Calculated properties

Sc3Ni8In (P3m1), neutral Ni vacancy (site 1 of 4), 36-atom cell, from the pure elements / SevenNet-l3i5 (machine-learned potential) / defect formation enthalpy ΔH<sub>f</sub>: 1.53 eV
In<sub>4</sub>CuMg (I4/mcm, no. 140), neutral vacancy on the Cu sublattice (V<sub>Cu</sub>), 24-atom supercell, referenced to the pure elements / DFT (r2SCAN) / defect formation enthalpy ΔH<sub>f</sub>: 0.50 eV
Na3BrI2 (Immm), neutral I-on-Br antisite, 30-atom cell, from the pure elements / hybrid DFT (HSE06) (remark: doubtful: it includes the strain energy of another functional's geometry) / defect formation enthalpy ΔH<sub>f</sub>: 0.55 eV
ordered In<sub>0.25</sub>Ga<sub>0.5</sub>Al<sub>0.25</sub>Sb (I-4, no. 82), neutral vacancy on the In sublattice (V<sub>In</sub>), 32-atom supercell, referenced to the pure elements / DFT (r2SCAN) / defect formation enthalpy ΔH<sub>f</sub>: 2.75 eV